First-principles data

r²SCAN run on cubic Cu (copper) (space group Fm3̄m, No. 225), Co_Cu + O_i defect complex, supercell of 108 sites, pair distance 4.04 Å, 1 shared host neighbour, O with 6 neighbouring Cu (remark: not checked against measurements; a lower filling of the d orbitals may be missing) finished: binding energy (positive for attraction) = 0.012 eV
PBEsol on rescaled r2SCAN geometries run on cubic Mo (molybdenum) (space group Im3̄m, No. 229), substitutional Cu-Cl pair (both on Mo sites), 108-site supercell, pair separation 2.60 Å, ideal site separation 2.73 Å, 1 common host neighbor (remark: the same calculation in r2SCAN missed its lab check on indium's pairs in Cu and Ag) finished: binding energy (positive for attraction) = 0.122 eV
RPBE on rescaled r2SCAN geometries run on Ru (space group P63/mmc), H-N pair (interstitial H and interstitial N), 96-site supercell, 2.75 Å apart, sharing 2 host neighbours, H beside 6 Ru, N beside 6 Ru (remark: not checked against measurements) finished: binding energy (positive for attraction) = -0.078 eV